First-principles data

TiN in Fm-3m, ordered alloy with P on 1 of 8 N sites, neutral Ti8N7P cell of symmetry Fm-3m; DFT (r2SCAN) (remark: good to about 1 Å³); (V_alloy − V_host) per P atom: 12.1 Å^3